With r2SCAN meta-GGA, we obtain for Hg3OCl4 (space group P213) a heat of formation of -0.71 eV/atom.
Calculations on Sr2Ag4ZnSn3 (space group P-4m2) with r2SCAN meta-GGA yield a g(E_F) of 0.44 per eV per atom.
Calculations on MgNi₂(SeO₃)₂Cl₂ (space group C2/m) with r²SCAN+U shifted to the HSE06 gap yield a long-wavelength index of refraction of 1.90, an electronic contribution to the dielectric constant of 3.62, a real part of the complex refractive index at 589 nm of 1.94, a long-wavelength refractive-index anisotropy of 0.097, a Δn(589 nm) of 0.104 and an Abbe number V_d of 33.
With r2SCAN meta-GGA, we obtain for BiCuW₂O₈ (space group P1̄) a hole mass m_h at 17° off the b-axis of 2.8 m₀, a m* of holes at 16° from the normal to (100) of 4.5 m₀ and a hole effective mass m_h* at 8° from the (001) normal of 26 m₀.
With r2SCAN meta-GGA, we obtain for LaAuOTe (space group Cmme) a stiffness coefficient c44 of 17.2 GPa, a stiffness coefficient c55 of 46.0 GPa and a stiffness coefficient c66 of 35.0 GPa.
Calculations on SrLaAgSe₃ (space group Cmcm) with r²SCAN+rVV10 yield a calculated E_gap of 1.92 eV.
Calculations on Tl3La2HoTe6 (space group C2/m) with r²SCAN+rVV10 shifted to the HSE06 gap (remark: 4f levels left out) yield a calculated offset of the absorption onset above the band gap of 1.18 eV, a photon energy at which the direct absorption coefficient reaches 10 μm⁻¹ of 2.86 eV, an absorption coefficient at 589 nm from direct transitions of 0.022 per μm and an ideal PCE at 0.5 μm absorber thickness (direct transitions only) of 6.4 %.
Calculations on PdPtZn (space group I4mm) with r2SCAN meta-GGA yield an average interband ε₂ between 800 and 2500 nm of 22.
Calculations on Ti4NbMn (space group C2/m) with r2SCAN meta-GGA yield an average QTAIM charge of Ti of 0.69 e, an average QTAIM charge of Nb of -0.79 e and an average QTAIM charge of Mn of -1.99 e.
Calculations on HfZr₂S₆ (space group C2/m) with r²SCAN+rVV10 shifted to the HSE06 gap yield a RI at 589 nm (vibration direction 29° from a) of 2.92, a refractive index n along [010] at λ = 589 nm of 3.47 and an index of refraction at 589 nm for light polarized 43° from the c-axis of 3.48.
In the lab, PbGeO3 (phase not stated) shows a refractive index of 2.042 (mean index). Calculations on PbGeO₃ (lead metagermanate) (space group Pm3̄m) with r²SCAN shifted to the HSE06 gap yield a long-wavelength index of refraction of 2.34, an electronic contribution to the dielectric constant of 5.48, a real part of the complex refractive index at 589 nm of 2.42, a photon energy at which the direct absorption coefficient reaches 1 μm⁻¹ of 3.13 eV, a calculated offset of the absorption onset above the band gap of 2.27 eV and a photon energy at which the direct absorption coefficient reaches 10 μm⁻¹ of 4.83 eV.
With r²SCAN+rVV10, we obtain for NaLiCaI₄ (space group Imma) an average QTAIM charge of Na of 0.86 e, an average QTAIM charge of Li of 0.90 e, an average QTAIM charge of Ca of 1.53 e and an average QTAIM charge of I of -0.82 e.
With r2SCAN meta-GGA, we obtain for Ni2GaSi3 (space group C2221) a maximum ρλ over the transport axes of 31.0 ×10⁻¹⁶ Ω m².
Calculations on Ba₄YNb₃O₁₂ (space group Im3̄m) with r2SCAN meta-GGA yield a Ba 5d partial density of states at the Fermi level per eV per Ba atom of 0.060, an Y 4d partial density of states at the Fermi level per eV per Y atom of 0.17, a Nb 4d partial density of states at the Fermi level per eV per Nb atom of 1.46 and an O 2p partial density of states at the Fermi level per eV per O atom of 0.079.
Calculations on SrMgZn₂F₈ (space group Cmmm) with r2SCAN meta-GGA yield a strontium electric field gradient (V_zz) of 8.23 ×10²¹ V/m², a Sr quadrupolar asymmetry parameter η_Q of 0.24, a magnitude of e²qQ/h at the Sr site of 60.7 MHz, a Sr NQR frequency ν_NQR (highest line) of 10.1 MHz, a magnesium electric field gradient (V_zz) of 0.97 ×10²¹ V/m² and a Mg quadrupolar asymmetry parameter η_Q of 0.51.
With r2SCAN meta-GGA, we obtain for Y₅As₄Se (space group Immm) a g(E_F) of 0.19 per eV per atom.